Task: estimate the RPBE//rev-vdW-DF2 result for SiH<sub>4</sub>* + F* → SiH<sub>3</sub>* + HF* on Si/Ti-terminated C54-type TiSi<sub>2</sub>(131) (a < b < c setting) (remark: not checked against measurements).
Answer: ΔE<sub>r</sub> (each adsorbed species calculated separately) 0.80 eV

Task: estimate the r2SCAN with semicore states result for an O atom (bonded to 4 Zn at 1.94 to 2.17 Å) in In-Ga-Zn oxide (amorphous, 2:1:3 metal atomic ratio) (melt-quench model no. 7, without defects) (remark: such values missed their lab check; a learned potential made the glass).
Answer: C_Q (e²qQ/h) of ¹⁷O 3.44 MHz

Task: estimate the optB88-vdW//rev-vdW-DF2 result for MoO<sub>2</sub>Cl<sub>2</sub>* → MoO<sub>2</sub>Cl* + Cl* on Mo(321) already carrying 7.2 × 10¹⁴ CH<sub>3</sub>/cm² (in-plane cell area 1.11 nm²) (remark: the same calculation in rev-vdW-DF2 missed its lab check on clean surfaces' barriers; the barrier may be too high, as the path starts above the reactants' lowest state; the layer rearranges into a higher form than its reference, and a lower one may exist; the search may have missed a lower arrangement of the layer; no saddle was found on the path).
Answer: apparent barrier along the proposed path, referenced to the gas-phase reactant -3.17 eV

Q: What does rev-vdW-DF2 give for the band of the W-F stretch of F bonded to Ru and W (the higher in wavenumber of 2 such; one mode per cell) at the reacting site before the step WF5* → WF4* + F* (earlier: WF6 dissociates at its bond to F) on clean (0001) surface of ruthenium (in-plane cell area of 1.0 nm²)?
A: The d<sub>avg</sub> of the bonds involved in the stretching mode is 2.038 Å.

Q: What does HSE06 give for a substitutional aluminum impurity at the zirconium site next to a fluorine interstitial in baddeleyite (ZrO<sub>2</sub>) (charge -1, spin 1/2, about C1 symmetry, nucleus: Al with 5 O at 1.83 to 2.14 Å, part of the defect, 3.62 Å from the atom with the most spin) (remark: this charge is never the stable one)?
A: The ²⁷Al C<sub>Q</sub> is 6.83 MHz, the electric field gradient asymmetry parameter is 0.38 and the Voronoi spin population of the atom is 0.000 electrons.

Q: What does r2SCAN+rVV10 give for iPrOH adsorbed on fluorinated monoclinic HfO2(001), with 7.6 bridging F per nm² (coverage 0.95 per nm², intact) (remark: one of several forms of this termination; the surface is metastable, as it has a lower form)?
A: The surface distortion energy is 0.33 eV, the deformation energy of the adsorbate is 0.09 eV, the ΔE<sub>int</sub> of the deformed adsorbate and slab is -2.08 eV and the non-local van der Waals contribution to the adsorption energy is -0.33 eV.

Q: What does rev-vdW-DF2 give for outward F diffusion at the Al-terminated (110) facet of γ-TiAl (indices of the four-atom cell, the most weakly bound atom of an adsorbed layer of 4.4 F atoms/nm² (3 per cell), with the others left on the surface, from its most stable site up to 2.15 Å deep to that on the surface) (remark: not checked against measurements; the saddle leads to a state with another adatom moved; not the effective barrier, as the route passes a lower minimum that would trap the atom)?
A: The energy of the saddle point relative to the starting site, without zero-point energy is 0.07 eV.

Q: What does r²SCAN give for a substitutional chlorine impurity at the nitrogen site in wurtzite AlN (net magnetization 0 μB (q = 0), 1 μB (q = -1)) (remark: such values missed their lab check)?
A: The free-to-bound emission linewidth at 0 K (hole capture in charge state -1) is 0.53 eV.

Task: estimate the LAK on r2SCAN geometries result for a Zn atom (bonded to 5 O at 2.00 to 2.20 Å) in amorphous In-Zn oxide (In:Zn = 2:1) (defect-free, quenched sample 7) (remark: such values missed their lab check; a learned potential made the glass).
Answer: ⁶⁷Zn C_Q -12.9 MHz

Q: What does transition-state theory on HSE06-D3(BJ)//r2SCAN+rVV10 give for the ligand transfer F* + SiHCl(CH3)2 → Cl* + SiHF(CH3)2, which hands Cl to a top Ga atom (originally bonded to 3 N and 3 F) on GaN(0001), with three F for every four top Ga atoms (1.40 nm² cell) (remark: r2SCAN+rVV10 missed its lab check on barriers; a barrierless path may exist; a higher saddle may lie on the way; the polar slab has an unscreened field; the products lie above the transition state)?
A: The log10 k (k in s⁻¹) at 150 °C, starting from the adsorbed state is 4.2, the log10 k (k in s⁻¹) at 250 °C, starting from the adsorbed state is 5.8 and the log10 k (k in s⁻¹) at 350 °C, starting from the adsorbed state is 6.8.

Q: What does LAK on r2SCAN geometries give for an O atom (bonded to 2 In and 1 Ga; 2.88 Å from the defect) at an O vacancy (charge 0; the missing O was bonded to 1 In and 2 Ga; nearest metals Ga at 1.4 Å, In at 1.9 Å, Ga at 2.2 Å, In at 3.6 Å and Ga at 3.7 Å) in amorphous In-Ga-O with In:Ga = 1:1 (remark: such values missed their lab check; a learned potential made the glass)?
A: The C_Q (e²qQ/h) of ¹⁷O is 5.23 MHz.

Q: What does r²SCAN give for an In atom (bonded to 4 O; to 5 O without the defect; 2.44 Å from the defect) at an O vacancy holding one H (charge +1; as H on metal; the missing O was bonded to 1 In and 2 Zn; nearest metals Zn at 1.8 Å, Zn at 1.9 Å, In at 2.4 Å, In at 3.4 Å and Zn at 3.5 Å) in amorphous In-Zn oxide (In:Zn = 1:1) (remark: such values missed their lab check, which had only other elements; a learned potential made the glass)?
A: The indium-115 quadrupolar coupling C_Q is 282 MHz and the quadrupolar asymmetry parameter η<sub>Q</sub> is 0.35.

Q: What does RPBE ΔSCF on r2SCAN+rVV10 geometries give for an F atom (bonded to C; one of 6 alike) of intact adsorbed hexafluoroacetylacetone (enol) on clean c-TaN(100) with a distorted structure (adsorbate coverage of 0.65 per nm²) (remark: not checked against measurements; the thin slab distorts; the surface is metastable, as it has a lower form; the slab is probably too thin, so it may be 0.4 eV off)?
A: The core-level F 1s binding-energy shift (relative to F bonded to C in gaseous Hhfac, a mean over 6 such atoms, after adding the adsorbate-free surface's work function) is -2.82 eV.

Q: What does HSE06 give for a substitutional carbon impurity at the silicon site in α-Si<sub>3</sub>N<sub>4</sub> (6c Wyckoff site, 4 N neighbors, mean distance 1.74 Å)?
A: The d<sub>min</sub>(C–N), q = +1 is 1.38 Å and the C dopant offset from the lattice site at q = +1 is 0.62 Å.

Task: estimate the HSE06 result for a substitutional gallium impurity at the silicon site next to a substitutional germanium impurity at the silicon site in alpha-quartz SiO<sub>2</sub> (0 charge state, S = 1/2, symmetry close to C1) (remark: HSE06, which gave the structure, may spread the hole too far).
Answer: sum of Ga atomic spin populations -0.01 electrons, sum of Ge atomic spin populations -0.01 electrons, sum of O atomic spin populations 1.02 electrons and sum of Si atomic spin populations 0.00 electrons

Q: What does HSE06 give for a potassium interstitial in rhombohedral LiNbO<sub>3</sub> (No. 161) (remark: a lower state may be missing; the guest may have taken a host atom's site; this method missed its lab check on levels)?
A: The free-to-bound emission linewidth at 300 K (hole capture in charge state 0) is 0.42 eV.

Q: What does r²SCAN give for an O atom (bonded to 1 Ga and 2 Zn; 2.98 Å from the defect) at an O vacancy with one H 2.8 Å away (charge -1; as H on metal; the missing O was bonded to 1 Ga and 2 Zn; the metals nearest to the vacant site are Zn at 1.5 Å, Ga at 1.6 Å, Zn at 1.9 Å, Zn at 3.2 Å and Zn at 3.5 Å) in amorphous Ga-Zn-O with Ga:Zn = 1:5 (remark: such values missed their lab check; a learned potential made the glass; metals trap two of the electrons, and in HSE06 such forms are almost never as stable as charge +1)?
A: The C_Q (e²qQ/h) of ¹⁷O is 4.69 MHz and the quadrupolar asymmetry parameter η<sub>Q</sub> is 0.83.

Task: estimate the one-shot HSE06 on r2SCAN+rVV10 orbitals and geometries result for a free-standing (101) film of 6 cation layers cut from tetragonal (P42/nmc) Hf0.5Zr0.5O2 (indexed on a 3.6 × 3.6 × 5.2 Å cell, Hf and Zr in alternate planes, with 2 H2O taken up on each face, doped with 1 Ti for Hf per 45 Å² cell, dopants in the outermost cation layer at the face with the higher vacuum level before doping) (remark: not checked against measurements).
Answer: E<sub>sol</sub> (from rutile TiO<sub>2</sub>, releasing m-HfO<sub>2</sub>) -0.016 eV per Ti

Q: What does PBEsol give for a 2D SnGeSSe sheet with the SnS prototype structure, Ge and S on the upper face and Sn and Se on the lower face (structure relaxed starting from a polar configuration) (remark: not checked against measurements)?
A: The effective charge per metal atom averaged over the polar displacement is 4.5 e.

Q: What does RPBE//rev-vdW-DF2 give for Ir(acac)2* + H* → Ir(acac)* + Hacac* on Ir(211) (Hacac: acetylacetone (enol), acac: acetylacetonate) (remark: the saddle is only one stage's, and another may be higher; the barrier may be far too high, as the path may not begin at the reactant's lowest pose; DFT didn't follow the whole path)?
A: The E<sub>TS</sub> − E<sub>IS</sub>, with the reactants adsorbed separately as the initial state is 1.64 eV.

Task: estimate the ωB97X-D3(BJ) result for the reactant complex of the gas-phase ligand exchange Pt(acac)2 + AlI3 → Pt(acac)I + Al(acac)I2 (singlet; acac: acetylacetonate).
Answer: S − ΣS(free reactants) at 298 K, 1 bar -180.6 J/(mol K) and net charge of the first reactant fragment from Hirshfeld population analysis 0.37 e

Task: estimate the HSE06 result for Al on Y's site next to interstitial H in cubic Y2O3 (Ia-3) (charge 0, spin 1/2, on the Y site with 6 O at a mean 2.28 Å, about C1 symmetry, nucleus: O with 4 Y at 2.24 to 2.30 Å and 1 H at 2.45 Å, 2.45 Å from the atom with the most spin) (remark: this charge is never the stable one).
Answer: l = 1 component of the spin population in the atom's PAW sphere 0.025 electrons

Q: What does PBEsol ΔSCF on r2SCAN+rVV10 geometries give for an O atom (bonded to C, and to Ti of the surface) of intact adsorbed acetylacetone (enol) on fluorine-terminated anatase TiO<sub>2</sub>(101) (5.2 terminal F/nm², 5.2 bridging F/nm²) (adsorbate coverage of 0.86 per nm²) (remark: not checked against measurements; a bond of the surface opens)?
A: The O 1s binding energy shift relative to O bonded to C in gas-phase acetylacetone is 1.18 eV.

Q: What does r2SCAN+rVV10 give for the band of the Si-H stretch of SiH bonded to three Si (2 modes per cell) at the reacting site after the step Si-H* + Si(nPr)Cl3 → Si-Si(nPr)Cl2* + HCl on (2×1)-reconstructed Si(100) surface with each dimer atom capped by a single H (in-plane cell area of 1.2 nm²) (remark: not checked against measurements; the product may have lower forms)?
A: The absolute IR intensity A per cell (E-field perpendicular to the surface) is 19 km/mol.

Q: What does binary-encounter-Bethe (BEB) theory on G0W0 levels//ωB97X-D3(BJ) give for gaseous GeH2(vinyl) (name: dihydrido(vinyl)germanium) (remark: not checked against measurements)?
A: The total electron-impact ionization cross section at 70 eV is 9.91 Å², the total electron-impact ionization cross section at 100 eV is 9.30 Å², the total electron-impact ionization cross section at 200 eV is 7.00 Å², the total electron-impact ionization cross section at 500 eV is 3.95 Å² and the total electron-impact ionization cross section at 1000 eV is 2.35 Å².

Q: What does PBEsol on HSE06 geometries give for a substitutional magnesium impurity at the gallium site next to a substitutional zinc impurity at the gallium site in beta-Ga<sub>2</sub>O<sub>3</sub> (S = 1/2 center of charge -1 and roughly C1 symmetry, on one Ga site coordinated by 4 O at 1.84 Å on average and another by 6 O at 2.00 Å on average)?
A: The sum of Ga atomic spin populations is -0.01 electrons, the sum of Mg atomic spin populations is 0.00 electrons, the sum of O atomic spin populations is 0.99 electrons and the sum of Zn atomic spin populations is 0.02 electrons.

Task: estimate the r²SCAN result for an O vacancy with added 2 H near the interface of Hf0.5Zr0.5O2/SiO2 on Si(001) (at 0.1 Å from interface 2 into a-Hf<sub>0.5</sub>Zr<sub>0.5</sub>O<sub>2</sub> (first SiO<sub>2</sub>/a-Hf<sub>0.5</sub>Zr<sub>0.5</sub>O<sub>2</sub> interface)) (remark: one site in one model; includes a wider rearrangement of the stack; not checked against measurements).
Answer: binding energy (positive if bound) relative to 2 separate atoms of interstitial H 4.8 Å into the amorphous Hf0.5Zr0.5O2 (Fermi level at the CBM of Si) 0.37 eV

Task: estimate the DD-r2SCAN result for a substitutional aluminum impurity at the silicon site next to a substitutional beryllium impurity at the silicon site in 4H-SiC (most favourable atomic arrangement for each defect charge) (remark: the spin is unsure; not checked against measurements).
Answer: relaxation volume of the defect with charge 0 3.4 Å³, rate of change of formation energy with (001) in-plane biaxial tensile strain at charge 0 -71 meV/%, minimum ∂E<sub>form</sub>/∂ε over orientations, uniaxial tension along [100] with lateral relaxation, charge state 0 -61 meV/% and strain derivative of the defect formation energy for uniaxial stress along [100] (tensile strain positive), charge state 0, maximum over defect orientations -12 meV/%

Task: estimate the r2SCAN+rVV10 result for a w-Al<sub>0.67</sub>Sc<sub>0.33</sub>N(0001) capacitor (Pt(111) electrodes, shorted, V = 0) (8 cation planes thick, ordered alloy with zigzag chains of the rarer cation, fcc Pt strained to fit the film, abrupt single-domain model, with Hf in place of all the outermost cations at its top interface, polarized toward the top interface) (remark: not checked against measurements).
Answer: out-of-plane zero-field polarization of the structure at the film center, relative to the layered hexagonal phase 100.5 μC cm⁻², D-field in the middle of the film 98.8 μC cm⁻², mid-film strain along the film normal, referenced to bulk with identical in-plane lattice constants -0.6 % and mean out-of-plane polar cation–anion displacement δ<sub>z</sub> in the bulk crystal 0.50 Å

Task: estimate the ωB97M-V//ωB97X-D3(BJ) result for the gas-phase dissociation Ru(NH2)(hfac)(CO)2⁻ → Ru(NH2)(hfac)(CO)⁻ + CO (hfac: hexafluoroacetylacetonato) (remark: not checked against measurements).
Answer: dissociation energy at 0 K 1.05 eV

Task: estimate the transition-state theory on r2SCAN+rVV10 result for a single Al adatom at an Cu-substituted B-type step of Al(111), with every second edge atom replaced by Cu (remark: this method missed its lab check on barriers; the added element's arrangement is assumed).
Answer: hop-over (roll-over) step-descent rate per path at 25 °C 1.5e+08 s⁻¹, hop-over (roll-over) step-descent rate per path at 100 °C 1.1e+09 s⁻¹, hop-over (roll-over) step-descent rate per path at 250 °C 1.1e+10 s⁻¹ and hop-over (roll-over) step-descent rate per path at 400 °C 3.9e+10 s⁻¹

Task: estimate the HSE06 result for a substitutional arsenic impurity at the cadmium site in Mg<sub>3</sub>CdTe<sub>4</sub> (No. 215) (atomically ordered alloy) (remark: this charge state isn't settled).
Answer: d<sub>min</sub>(As–Te), q = +2 2.71 Å and As dopant offset from the lattice site at q = +2 0.01 Å